Task: estimate the DFT-r2SCAN result for BaCa₂Au₂(110) surface in Cmc2₁, No. 36 (8.3 Å thick film) (remark: doubtful).
Answer: mean density of states in a window of roughly ±0.2 eV centred on EF 0.778 states/eV per atom

Task: estimate the r2SCAN+D3(BJ) result for La₂Te₅ in Cmcm, No. 63.
Answer: length of lattice vector a 4.459 Å, b-axis lattice constant 45.07 Å and c 4.460 Å

Q: What does DFT-HSE06 give for neutral V(Y) (next to 1 In and 5 Se) in Y₅InSe₄ in I4/m, No. 87 (30-atom supercell)?
A: The mean density of states in a window of roughly ±0.4 eV centred on EF is 0.246 states/eV per atom.

Q: What does DFT (LDA) give for Mg₃VRh₄ in P4/mmm, No. 123 (remark: doubtful: it includes the strain energy of another functional's geometry)?
A: The formation energy from the elements is -0.44 eV atom⁻¹.

Q: What does MACE-MPA-0 (machine-learned potential) give for Fe(As) in famatinite-type Cu₃AsSe₄ (1-in-4 replacement)?
A: The substitutional energy is -0.23 eV.

Task: estimate the MN12-SX result for AuTlBr₄ in C2/m, No. 12.
Answer: calculated energy gap between occupied and unoccupied states 1.769 eV

Task: estimate the MACE-MPA-0 (machine-learned potential) result for ZrRuFeSn in F-43m.
Answer: bulk elastic modulus 179 GPa

Q: What does DFT-HSE06 give for the (11-20) surface of HfTi2MoN4 in P-3m1 (4.4 Å film)?
A: The calculated bandgap is 0.00 eV.

Q: What does DFT-r2SCAN give for Mg₂Ga(0001) surface in P6₃/mmc, No. 194 (7.2 Å thick film)?
A: The mean distance to the closest neighbouring atom is 2.939 Å, the film thickness t from the outermost nuclear positions is 4.632 Å and the minimum nearest-neighbour distance is 2.939 Å.

Q: What does PBEsol+SOC give for AuCu3-type UPb₃(111) surface in Pm-3m, No. 221 (10.9 Å thick film) (remark: not the ground state; doubtful)?
A: The specific surface energy is 0.63 J m-2.

Task: estimate the SCAN+rVV10 result for CaAu₂SiS₄ in I222, No. 23.
Answer: directional harmonic mean hole mass ⟨1/mh*⟩⁻¹ 0.522 m₀ and 50th-percentile optical transition energy 5.841 eV

Q: What does DFT-HSE06 give for the (100) surface of Li2AcBS4 in I-42m (12.6 Å film)?
A: The mean distance to the closest neighbouring atom is 2.186 Å, the film thickness t from the outermost nuclear positions is 12.02 Å and the minimum nearest-neighbour distance is 1.920 Å.

Task: estimate the DFT-PBEsol result for Ti₂TaNb₈(100) surface in C2/m, No. 12 (11.6 Å thick film).
Answer: workfunction 3.55 eV

Q: What does DFT-r2SCAN give for SrB₂C₂(100) surface in P4/mbm, No. 127 (8.1 Å thick film)?
A: The electron affinity is 3.19 eV.

Q: What does DFT-HSE06 give for F substituting for O (site 1 of 2) in Nb4O5 in P42/nmc (1 in 20)?
A: The substitutional energy is -0.22 eV.

Q: What does DFT-HSE06 give for AgIn₂AsSe₂(100) surface in I-4m2, No. 119 (4.3 Å thick film)?
A: The calculated bandgap is 1.13 eV.